1. pristine ruthenium (0001) substrate, surface Ru atom (bonded to 9 Ru, and to O of the adsorbate; level with the adsorbate-free surface's top heavy atom) beside the adsorbed product of the step MoO2Cl* → MoO2* + Cl* (earlier: MoO2Cl2 dissociates at its bond to Cl), 0.99 nm⁻² coverage: r2SCAN ΔSCF on r2SCAN+rVV10 geometries (remark: its lab check passed, but had no case like this; the product may have lower forms) core-level Ru 3d5/2 binding energy (from the Fermi level, calibrated to one measured line) 280.00 eV, core-level Ru 3d5/2 binding-energy shift (relative to the substrate's own line) 0.01 eV, initial-state part of the Ru 3d5/2 shift (relative to the substrate's own line) 0.06 eV, final-state (screening) part of the Ru 3d5/2 shift (relative to the substrate's own line) -0.05 eV